Formula; Case; Functional; Remark; Result
nitrogen-on-oxygen substitutional defect in In2O3 (amorphous); site: O, original coordination: 3 In (2.02, 2.10, 2.16 Å), Fermi level: CBM, reference states: ½N2 and ½O2; DD-PBE0; "a learned potential made the glass; not checked against measurements, and a related check on crystals missed; a single hole may be bound too weakly; one site in one model"; formation energy (charge 0) 4.56 eV
gas-phase abstraction Ni(tmeda)Cl2 + OH → Ni(CH3N(CH3)CH2CHN(CH3)CH3)Cl2 + H2O; tmeda: tetramethylethylenediamine; transition-state theory with Eckart tunneling on r²SCAN-D4//ωB97X-D3(BJ); "not checked against measurements; spin-contaminated"; "log10 of the rate constant in cm³ molecule⁻¹ s⁻¹ (100 °C, high-pressure limit) -9.5; log10 of the rate constant in cm³ molecule⁻¹ s⁻¹ (200 °C, high-pressure limit) -10.1; log10 of the rate constant in cm³ molecule⁻¹ s⁻¹ (300 °C, high-pressure limit) -10.7; log10 of the rate constant in cm³ molecule⁻¹ s⁻¹ (400 °C, high-pressure limit) -11.1"
the gas-phase dissociative ionization e⁻ + Ti(vinyl)4 → Ti(vinyl)3 + C2H3⁺ + 2 e⁻; -; ωB97M-V//ωB97X-D3(BJ); not checked against measurements; thermochemical threshold energy at 0 K 10.96 eV
isolated neutral F–Nb atom pair; spin treatment: unrestricted, state: lowest found; scalar-relativistic ωB97M-V; unlike r2SCAN's; "net number of unpaired spins (0.7 Å apart) 0.00; net number of unpaired spins (1.1 Å apart) 2; net number of unpaired spins (1.2 Å apart) 2; net number of unpaired spins (1.5 Å apart) 2; net number of unpaired spins (1.6 Å apart) 2"